{"formula": "V3Cr intermetallic", "sg": "P4/mmm", "case": "(110) surface, 8.2 Å film", "xc": "DFT-r2SCAN", "γ_surf [J/m2]": 2.80}
{"formula": "rhodium nickel germanide RhNi3Ge4", "sg": "Pm", "case": "V_Rh^{×} center, 32-atom cell, from the pure elements", "xc": "vdW-DF2", "remark": "doubtful: it includes the strain energy of another functional's geometry", "E_form [eV]": 0.27}
{"formula": "TaRh", "sg": "P4/nmm", "case": "(001) surface, 6.0 Å film", "xc": "DFT-PBEsol", "electron work function [eV]": 4.10}
{"formula": "lead manganese bromide PbMn2Br6", "sg": "C2/m", "case": "2D sheet, 1 layer", "xc": "HSE06+D3(BJ)", "CBM depth below vacuum [eV]": 3.23}
{"formula": "InAlPSb", "sg": "Cc", "case": "(010) surface, 12.7 Å film", "xc": "TASK", "ionisation energy [eV]": 5.22}
{"formula": "titanium bismuth iron oxide TiBi2FeO6", "sg": "R3", "xc": "DFT-HSE06", "lattice parameter a [Å]": 5.657, "c-axis lattice parameter [Å]": 13.99}
{"formula": "tantalum molybdenum chromium carbide Ta2Mo3CrC6", "sg": "P3m1", "case": "Si_C center (site 1 of 6), 1 in 24", "xc": "DFT-r2SCAN", "ΔE_sub [eV]": 3.02}
{"formula": "MgNbPt2 intermetallic", "sg": "P4/mmm", "case": "V_Nb^{×} center, 32-atom cell", "xc": "DFT-r2SCAN", "mean outward displacement of first-shell atoms from the defect site [Å]": -0.044, "greatest distance moved by any host atom [Å]": 0.056}
{"formula": "palladium bromide PdBr3", "sg": "C2/m", "xc": "r2SCAN+D3(BJ)-ATM", "ΔE_f [eV per atom]": -0.51}
{"formula": "Yb2AgAuIn4", "sg": "Amm2", "xc": "DFT-r2SCAN", "Debye characteristic temperature from elastic data [K]": 213.9}
{"formula": "barium niobium oxide Ba5Nb4O15", "sg": "P-3m1", "case": "Sc_Ba center (site 3 of 3), 1 in 5", "xc": "AM05", "remark": "doubtful: it includes the strain energy of another functional's geometry", "ΔE_sub [eV]": 0.19}
{"formula": "Al3In4P3As4", "sg": "Cm", "case": "Si_Al center (site 2 of 3), 1 in 9", "xc": "DFT-HSE06", "remark": "doubtful", "ΔE_sub [eV]": 2.24}
{"formula": "Zn4Cd2STe5", "sg": "Cm", "xc": "PET-OMat-S (machine-learned potential)", "V/N [Å³ per atom]": 30.0}
{"formula": "Hf2Zr2Co2In5 intermetallic", "sg": "P2/m", "case": "Co_In^{×} center (next to 1 Co, 4 Hf, 5 In and 2 Zr), 33-atom cell", "xc": "DFT-r2SCAN", "remark": "doubtful", "degree of spin polarisation around E_F [%]": -0.49, "net spin magnetization integrated over the cell [Bohr magnetons]": 1.215, "maximum local spin moment [Bohr magnetons]": 1.853}
{"formula": "Hf4GePN2(11-20) surface", "sg": "P-6m2", "case": "6.6 Å film", "xc": "DFT-r2SCAN", "mean distance to the closest neighbouring atom [Å]": 2.276, "slab thickness between the outermost nuclei [Å]": 5.470, "min. internuclear distance [Å]": 2.114}
{"formula": "Hf4MoPd3 intermetallic", "sg": "P4/mmm", "xc": "HSE12s", "DOS within ~0.2 eV of E_F [states/eV per atom]": 0.705}